Calculated properties

Compound  Space group  Theory  Remark  Enthalpy of formation [eV/atom]
KNa4I5  I4/mmm  GGA-PBEsol  -  -1.45
monoclinic VZr2N2  C2/m  BEEF-vdW  doubtful: it includes the strain energy of another functional's geometry  -1.31
tetragonal TaTiAlO6  P4_2nm  SevenNet-0 (machine-learned potential)  -  -2.98
orthorhombic FeCrW2Mn12  Imm2  r2SCAN meta-GGA  doubtful  0.19